Computed values

Formula, Symmetry, System, Functional, Result
trigonal SrYPt2P2, "P-3m1, #164", "(11-20) face, 8.2 Å thick film", WC, electronic density of states near the Fermi level (within about 0.2 eV) 0.624 states/eV per atom
InGa3P3As, R3m, -, HISS, calculated lowest direct bandgap 1.494 eV